DFT-r2SCAN predicts that LaBi in P4/mmm has a density of 8.908 g cm⁻³, an average distance from each atom to its closest neighbor of 3.507 Å, a cell parameter a of 4.283 Å, a unit-cell parameter c of 3.535 Å and an avg. NN distance at the Bi site (10 neighbors) of 3.512 Å. DFT-r2SCAN gives Zr4AgIn3 in P4/mmm a density of 7.938 g cm⁻³, an average distance from each atom to its closest neighbor of 3.084 Å, a cell parameter a of 3.139 Å, a unit-cell parameter c of 17.35 Å and an avg. NN distance at the Ag site (12 neighbors) of 3.052 Å. Measurements on Si (α) find a density of 2.33 g/cm³ (298 K). DFT-r2SCAN predicts that simple hexagonal Si in P6/mmm (started as Cmcm) has a density of 3.120 g cm⁻³, an average distance from each atom to its closest neighbor of 2.467 Å, a cell parameter a of 2.645 Å, a unit-cell parameter c of 2.467 Å and a shortest Si nearest-neighbor distance of 2.467 Å. DFT-r2SCAN predicts that rhombohedral Sn3NbS7Se in R3m, no. 160 has a density of 4.358 g cm⁻³, an average distance from each atom to its closest neighbor of 2.543 Å, a cell parameter a of 7.460 Å, a unit-cell parameter c of 17.84 Å and an avg. NN distance at the Nb site (6 neighbors) of 2.490 Å. DFT-r2SCAN gives orthorhombic HgIn4Te3 in Cmmm, no. 65 a density of 7.180 g cm⁻³ and an average distance from each atom to its closest neighbor of 3.087 Å. DFT-r2SCAN predicts that orthorhombic PdNb3Ta2 in Cmmm, no. 65 has a density of 11.85 g cm⁻³, an average distance from each atom to its closest neighbor of 2.792 Å, a cell parameter a of 4.662 Å, a b of 13.51 Å, a unit-cell parameter c of 3.324 Å and an avg. NN distance at the Pd site (14 neighbors) of 3.015 Å. DFT-r2SCAN predicts that rhombohedral Zn2Hg2MgSe5 in R3m, no. 160 has a density of 6.056 g cm⁻³, an average distance from each atom to its closest neighbor of 2.537 Å, a cell parameter a of 4.177 Å, a unit-cell parameter c of 51.77 Å and an avg. NN distance at the Mg site (4 neighbors) of 2.561 Å. DFT-r2SCAN gives monoclinic PbSi4C5 in Cm, no. 8 a density of 5.432 g cm⁻³, an average distance from each atom to its closest neighbor of 1.912 Å, a cell parameter a of 10.62 Å, a b of 3.189 Å, a unit-cell parameter c of 7.864 Å and a conventional unit cell angle β of 119.4 °. DFT-r2SCAN gives orthorhombic RhNi3Nb4 in Pmmm, no. 47 a density of 9.353 g cm⁻³, an average distance from each atom to its closest neighbor of 2.704 Å, a cell parameter a of 3.838 Å, a b of 3.884 Å, a unit-cell parameter c of 7.747 Å and an avg. NN distance at the Ni site (12 neighbors) of 2.726 Å. DFT-PBEsol predicts that tetragonal CoFeSc4 in P4/mmm, no. 123 has a density of 4.488 g cm⁻³, an average distance from each atom to its closest neighbor of 2.641 Å, a cell parameter a of 3.084 Å, a unit-cell parameter c of 11.46 Å and an avg. NN distance at the Fe site (8 neighbors) of 2.633 Å. DFT-PBEsol predicts that LiMgAsO4 in I-4 has a density of 3.063 g cm⁻³, an average distance from each atom to its closest neighbor of 1.793 Å, a cell parameter a of 4.895 Å, a unit-cell parameter c of 7.700 Å and an avg. NN distance at the Li site (4 neighbors) of 2.022 Å. DFT-PBEsol gives MnNiGa in P63/mmc a density of 8.359 g cm⁻³, an average distance from each atom to its closest neighbor of 2.413 Å, a cell parameter a of 4.067 Å, a unit-cell parameter c of 5.086 Å and an avg. NN distance at the Ga site (11 neighbors) of 2.559 Å. DFT-r2SCAN gives monoclinic SnGeO4 in Cm, no. 8 a density of 5.690 g cm⁻³, an average distance from each atom to its closest neighbor of 1.865 Å, a cell parameter a of 12.22 Å, a b of 3.845 Å, a unit-cell parameter c of 6.606 Å and a conventional unit cell angle β of 106.3 °. DFT-PBEsol predicts that hexagonal AlRu3YAs in P-6m2, no. 187 has a density of 8.286 g cm⁻³, an average distance from each atom to its closest neighbor of 2.588 Å, a cell parameter a of 5.485 Å, a unit-cell parameter c of 3.800 Å and an avg. NN distance at the As site (6 neighbors) of 2.472 Å. Experiment gives AsH3 (phase not stated) a density of 1.96 g/cm³ (103 K). rev-vdW-DF2 predicts that AsH3 in Ama2 has a density of 2.082 g cm⁻³, an average distance from each atom to its closest neighbor of 1.543 Å and an avg. NN distance at the As site (3 neighbors) of 1.543 Å. DFT-PBEsol gives Y2MnNi4Sb3 in P-4m2 a density of 7.844 g cm⁻³, an average distance from each atom to its closest neighbor of 2.591 Å, a cell parameter a of 4.133 Å, a unit-cell parameter c of 10.32 Å and a mean first-shell distance ⟨R⟩ for the Sb site of 2.474 Å. DFT-r2SCAN gives tetragonal Co2NiGe2 in P4/mbm, no. 127 a density of 8.959 g cm⁻³, an average distance from each atom to its closest neighbor of 2.366 Å, a cell parameter a of 6.661 Å, a unit-cell parameter c of 2.689 Å and an avg. NN distance at the Ni site (14 neighbors) of 2.760 Å. DFT-PBEsol predicts that tetragonal U3Si2B2 in I4/mmm, no. 139 has a density of 11.91 g cm⁻³, an average distance from each atom to its closest neighbor of 2.179 Å, a cell parameter a of 3.641 Å, a unit-cell parameter c of 16.66 Å and a mean first-shell distance ⟨R⟩ for the B site of 1.974 Å. DFT-r2SCAN gives triclinic AlHg2AgSe2S2 in P1, no. 1 a density of 6.239 g cm⁻³, an average distance from each atom to its closest neighbor of 2.412 Å, a cell parameter a of 7.051 Å, a b of 7.092 Å, a unit-cell parameter c of 8.425 Å and an avg. NN distance at the Al site (4 neighbors) of 2.332 Å. DFT-PBEsol gives rhombohedral SnHgNa2Cl6 in R3, no. 146 a density of 3.663 g cm⁻³, an average distance from each atom to its closest neighbor of 2.703 Å, a cell parameter a of 6.965 Å, a unit-cell parameter c of 18.71 Å and an avg. NN distance at the Hg site (6 neighbors) of 2.684 Å. DFT-r2SCAN predicts that MgGeIn2Sb2O8 in Cm has a density of 5.321 g cm⁻³, an average distance from each atom to its closest neighbor of 1.965 Å, a cell parameter a of 11.03 Å, a b of 6.495 Å, a unit-cell parameter c of 7.584 Å and a conventional unit cell angle β of 126.7 °. DFT-PBEsol gives tetragonal Ag7Cu in I4/mmm, no. 139 a density of 10.58 g cm⁻³ and an avg. NN distance at the Cu site (12 neighbors) of 2.833 Å. r2SCAN+D3(BJ) gives monoclinic GeCl3F3Si in C2/m, no. 12 a density of 2.375 g cm⁻³, an average distance from each atom to its closest neighbor of 1.866 Å, a cell parameter a of 12.95 Å, a b of 9.472 Å, a unit-cell parameter c of 6.040 Å and a conventional unit cell angle β of 94.69 °. DFT-PBEsol gives monoclinic Au9CuAg2 in C2/m, no. 12 a density of 17.18 g cm⁻³, an average distance from each atom to its closest neighbor of 2.817 Å, a cell parameter a of 13.96 Å, a b of 5.769 Å, a unit-cell parameter c of 4.924 Å and a conventional unit cell angle β of 90.32 °. r2SCAN+rVV10 gives tetragonal MgSrPF in P4/nmm, no. 129 a density of 3.435 g cm⁻³, an average distance from each atom to its closest neighbor of 2.526 Å, a cell parameter a of 4.173 Å, a unit-cell parameter c of 8.989 Å and an avg. NN distance at the Sr site (4 neighbors) of 2.483 Å. DFT-r2SCAN gives triclinic GaCsBr6 in P1, no. 1 a density of 3.529 g cm⁻³, an average distance from each atom to its closest neighbor of 2.531 Å, a cell parameter a of 6.706 Å, a b of 6.903 Å, a unit-cell parameter c of 7.684 Å and an avg. NN distance at the Cs site (10 neighbors) of 3.889 Å. DFT-r2SCAN gives orthorhombic Be4CdS2Se3 in Imm2, no. 44 a density of 4.148 g cm⁻³, an average distance from each atom to its closest neighbor of 2.221 Å, a cell parameter a of 3.650 Å, a b of 3.674 Å, a unit-cell parameter c of 26.84 Å and an avg. NN distance at the Be site (4 neighbors) of 2.207 Å. DFT-r2SCAN predicts that rhombohedral Cd2STe in R3m, no. 160 has a density of 5.302 g cm⁻³, an average distance from each atom to its closest neighbor of 2.646 Å, a cell parameter a of 4.396 Å, a unit-cell parameter c of 43.17 Å and an avg. NN distance at the Cd site (4 neighbors) of 2.700 Å. DFT-PBEsol gives monoclinic Pb3Te2Br2 in C2/m, no. 12 a density of 6.748 g cm⁻³, an average distance from each atom to its closest neighbor of 3.060 Å, a cell parameter a of 14.94 Å, a b of 4.512 Å, a unit-cell parameter c of 7.798 Å and a conventional unit cell angle β of 103.9 °. DFT-r2SCAN predicts that tetragonal AlGeTaO6 in P42nm, no. 102 has a density of 6.958 g cm⁻³, an average distance from each atom to its closest neighbor of 1.905 Å, a cell parameter a of 4.521 Å, a unit-cell parameter c of 8.793 Å and an avg. NN distance at the Al site (6 neighbors) of 1.917 Å. Experimentally, NbS2 (P63/mmc) has a density of 4.41 g/cm³ (hexagonal) and a = 3.31, c = 11.89 Å (hexagonal, two-layer). r2SCAN+D3(BJ) gives 2H-niobium disulphide in P63/mmc, no. 194 (relaxed from the trigonal prismatic 2H phase) a density of 4.436 g cm⁻³, an average distance from each atom to its closest neighbor of 2.472 Å, a cell parameter a of 3.334 Å, a unit-cell parameter c of 12.21 Å and a shortest Nb nearest-neighbor distance of 2.472 Å. DFT-r2SCAN gives Ca5Ga2P4 in Cmce a density of 2.570 g cm⁻³, an average distance from each atom to its closest neighbor of 2.605 Å, a cell parameter a of 5.623 Å, a b of 13.03 Å, a unit-cell parameter c of 16.36 Å and a mean first-shell distance ⟨R⟩ for the P site of 2.458 Å.